Computed values

* AgAs$_2$BaLi [I$\bar{4}$m2]: DFT-r2SCAN 5p-projected electron count per Ba site in the occupied bands 6.0, centroid of the occupied Ba 5p PDOS (E$_F$ = 0) -14.10 eV, 4d-projected electron count per Ag site in the occupied bands 9.8, centroid of the occupied Ag 4d PDOS (E$_F$ = 0) -5.31 eV, 4s-projected electron count per As site in the occupied bands 1.7, centroid of the occupied As 4s PDOS (E$_F$ = 0) -11.15 eV